DFT results

formula, system, functional, remark, core-level Hf 4f7/2 binding-energy shift (relative to the substrate's own line) [eV]
"HfO2(001) (monoclinic, fluorinated, bridging F: 7.6 nm⁻²)", "surface Hf atom (bonded to 5 O and 2 F, and to O of the adsorbate; 1.4 Å below the adsorbate-free surface's top heavy atom) beside adsorbed atomic O, adsorbed at a surface density of 0.95 × 10¹⁴ per cm²", PBEsol ΔSCF on r²SCAN+rVV10 geometries, "its lab check passed, but had no case like this; one of several forms of this termination; the surface is metastable, as it has a lower form; less sure for a transition metal in a compound", 0.42